DFT results

formula, symmetry, system, functional, remark, result, experimental value
Cu(NH3)Cl, I213, -, "r²SCAN+rVV10 (on a learned potential's structures, which DFT didn't relax again where its forces were small, with any size correction from that potential's own relaxations)", -, migration barrier for Cu by vacancies in all three directions 0.39 eV, -
"ZnO doped to 10^19 cm⁻³ with lithium, grown at 800 °C in 10^−1 bar of hydrogen with the anion chemical potential a fraction 1 of the way from the anion-poor to the anion-rich limit, and subsequently annealed at 750 °C", -, -, VASP (PBEsol), "hydrogen from H2 or its compound with the anion, whichever gives it the lower chemical potential", acceptor level 0.234 eV, -
"GaN, doped with 10^18 cm⁻³ Mg, grown at 900 °C with anion share 1", -, -, our DFT code (r²SCAN), -, Fermi level at 300 K 0.171 eV, -
Mn3Sc3SiAs2, "P-62m, No. 189", -, r2SCAN, -, largest atomic moment 3.23 μB; magnetisation 0.65 T; size of the spin polarisation at Fermi level 23 %; lead of parallel spins over the best other order 24 meV per magnetic atom, -
Ru(0001) at 200 °C and 100 Pa, -, -, RPBE, counted from water less hydrogen, energy of adsorbed O -0.20 eV, -
Ni2BaGe2(001), "I4/mmm, No. 139", no spin, r2SCAN, -, surface energy 0.81 J/m², -
"Si: the Si(001) surface with 1 As, 1 P and 4 H added, structure 19a564", -, -, r2SCAN, -, energy from the start -0.73 eV, -
ThZrCu4Sn2, P-6m2, -, PBE, -, volume 18.7 Å³ per atom, -
HfLi2N2, "P-3m1, No. 164", -, HSE06, -, calculated band gap 2.93 eV, -
Ga2RuAc, "Cmcm, No. 63", -, r2SCAN, -, formation energy -0.51 eV per atom, -
AuBa, "Pm-3m, No. 221", -, PBE, -, calculated band gap 0.00 eV, -
CsNaPd4As4, P4/mmm, -, r2SCAN, -, volume 22.4 Å³ per atom, -
NbSb2, C2/m, -, r2SCAN, -, density 8.13 g/cm³; energy above competing phases -99 meV/atom; cohesive energy 4.16 eV/atom; states at Fermi level 0.12 per eV per atom, density 8.22 g/cm³ (monoclinic)
"negatively charged NV center with C at two side sites in 3C-SiC at a strain of (+2%, +0.6%, 0%)", -, -, PBE spin-spin tensor, -, zero-field splitting D 1418 MHz; rhombic splitting E 606 MHz, -
NiCo2Ta, "P4/mmm, No. 123", -, r2SCAN, -, calculated band gap 0.00 eV, -
Na4RbCsO3, "I4mm, No. 107", metal: Na, r2SCAN, -, reduction limit against Na 0.52 V; capacity for Na of the first step of reduction 34 mAh/g; oxidation limit against Na 1.39 V; capacity for Na of the first step of oxidation 75 mAh/g, -